Q: What does r2SCAN with HSE06 band edges give for a VRh3/3C-SiC(110) Schottky junction (remark: this method failed its lab check)?
A: The Schottky barrier height for electrons is 0.45 eV and the Schottky barrier height for holes is 1.77 eV.

Task: estimate the r2SCAN+rVV10 result for a TiSi2(010) [Fddd]/In4Se3(010) junction (remark: this method failed a lab check: work of separation).
Answer: work of separation 0.62 J/m^2

Q: What does r2SCAN with HSE06 band edges give for a W5Si3/GaN(10-10) Schottky junction (remark: this method failed its lab check)?
A: The Schottky barrier height for electrons is 0.67 eV and the Schottky barrier height for holes is 2.49 eV.

Q: What does DFT-r2SCAN give for the crystalline MoTa/a-HfO2 interface, with 2 interfacial O atoms per nm² (remark: a learned potential made the glass; this method failed its lab check)?
A: The effective metal work function is 3.989 eV.

Task: estimate the a dielectric-dependent hybrid + SOC result for CaZr0.5Ti0.5O3/KNbO3 grown on NdScO3(001).
Answer: valence band offset of the first layer with respect to the second layer -0.339 eV, computed bandgap of the first layer 4.673 eV and computed bandgap of the second layer 2.856 eV

Q: What does DFT-HSE06 give for Sn substituting for Si at the PtSi(110)/Si(111) interface (1.3×10¹⁴ atoms/cm²) (remark: an idealized interface; the same calculation in r2SCAN failed its lab check)?
A: The interface segregation energy E_seg with respect to bulk Si is -0.95 eV, the energy of segregation to the interface from within PtSi is -1.15 eV, the E(impurity in PtSi) − E(impurity in Si) is 0.20 eV and the n-SBH shift relative to the undoped interface is -0.03 eV.

Q: What does r2SCAN+rVV10 with HSE06 band edges give for Ir(100) on a FeGa3(001) substrate (remark: this method failed a lab check: a barrier's change between two metals on one substrate)?
A: The Schottky barrier height for electrons is 0.58 eV and the Schottky barrier height for holes is 0.34 eV.

Q: What does r2SCAN with hybrid band edges give for amorphous Hf0.8Mg0.2O1.31N0.33 on GaN (remark: a learned potential made the glass; this method failed a lab check: barrier for electrons)?
A: The conduction-edge offset (barrier for electrons) is 1.446 eV.

Q: What does r2SCAN with hybrid band edges give for amorphous Tm0.9Y0.1O1.5 on GaN (remark: a learned potential made the glass; this method failed a lab check: barrier for electrons; 4f levels left out)?
A: The conduction-edge offset (barrier for electrons) is 1.448 eV.

Q: What does r2SCAN+rVV10 give for Pd(001) in contact with LiCl(001) (rock salt structure) (remark: this method failed a lab check: a work of adhesion's change between two substrates)?
A: The work of separation is 0.65 J/m^2, the effective work of adhesion min(W_sep, 2γ_metal) is 0.65 J/m^2 and the contact angle is 134 degrees.

Q: What does r2SCAN+rVV10 give for Pnma TcP3(100) on P-6m2 InSe(0001)?
A: The work of separation is 0.27 J/m^2, the smallest cross-interface atomic separation is 3.22 angstrom and the interface dipole potential step ΔV is 0.10 eV.

Q: What does r2SCAN with HSE06 band edges give for an In/O-terminated diamond(100) Schottky junction (remark: this method failed its lab check)?
A: The Schottky barrier height for electrons is 3.43 eV and the Schottky barrier height for holes is 1.86 eV.

Q: What does r2SCAN with HSE06 band edges give for the largely disordered Rh3Zr/a-ZrO2 interface, with 7 interfacial O atoms per nm² (remark: a learned potential made the glass; doubtful)?
A: The Schottky barrier height for holes is 3.111 eV.

Q: What does r2SCAN+rVV10 give for a Tc(10-11)/cubic LaAlO3(110) junction?
A: The smallest cross-interface atomic separation is 2.02 angstrom and the interface dipole potential step ΔV is 1.43 eV.

Q: What does r2SCAN+rVV10 give for a Cu3Au(110)/GdAlO3(001) junction (remark: this method failed a lab check: work of separation)?
A: The work of separation is 1.62 J/m^2.

Q: What does r2SCAN+rVV10 give for Sn(100) in contact with Al-terminated AlB2(10−14) (aluminium diboride structure)?
A: The work of separation is 1.25 J/m^2, the effective work of adhesion min(W_sep, 2γ_metal) is 1.19 J/m^2, the contact angle is 0 degrees and the equilibrium interfacial distance d_0 is 2.01 angstrom.

Task: estimate the DFT-HSE06 result for the MgSiAs2(110)/ZnGeAs2(110) heterojunction (remark: not checked against measurements).
Answer: valence band offset of the film with respect to the substrate -0.57 eV and conduction band offset of the film with respect to the substrate 0.14 eV

Task: estimate the r2SCAN+rVV10 result for a PtSi(100)/Ga(111) junction.
Answer: work of separation 2.26 J/m^2, smallest cross-interface atomic separation 2.40 angstrom and Φ(film) − Φ(substrate) 0.81 eV

Q: What does DFT-r2SCAN give for substitutional Bi on the Si site at the type-B NiSi2/Si(111) interface (0.49×10¹⁴ atoms/cm²) (remark: a nearly equal site gives another shift; an idealized interface; this method failed its lab check)?
A: The interface segregation energy E_seg with respect to bulk Si is -0.45 eV, the energy of segregation to the interface from within NiSi2 is -1.83 eV and the n-SBH shift relative to the undoped interface is -0.14 eV.

Task: estimate the r2SCAN+rVV10 result for a NiAl(110)/CoSn(10-10) junction.
Answer: work of separation 2.58 J/m^2, smallest cross-interface atomic separation 2.28 angstrom and Φ(film) − Φ(substrate) 0.44 eV

Q: What does r2SCAN+rVV10 with HSE06 band edges give for the NiAl(110)–single-layer ZrS2 interface (remark: this method failed a lab check: a barrier's change between two contacts, against spectra)?
A: The Schottky barrier height for electrons is 0.366 eV and the Schottky barrier height for holes is 1.62 eV.

Q: What does DFT-r2SCAN give for a Pd/diamond(111) Schottky junction?
A: The interface energy is 3.40 J/m^2.

Q: What does r2SCAN+rVV10 give for the InGaAs2(100) [zincblende (110)]/CdSnAs2(110) heterojunction (remark: not checked against measurements)?
A: The valence band offset of the film with respect to the substrate is 0.05 eV and the conduction band offset of the film with respect to the substrate is 0.28 eV.

Task: estimate the r2SCAN+rVV10 result for a Te(10-10)/BiOF(001) junction.
Answer: work of separation 0.29 J/m^2, smallest cross-interface atomic separation 2.89 angstrom and interface dipole potential step ΔV -0.11 eV